First-principles data

monoclinic Ca2GaGeN (space group P2_1/m), (0 0 1) facet
functional: DFT (r2SCAN)
surface energy σ: 0.73 J m⁻²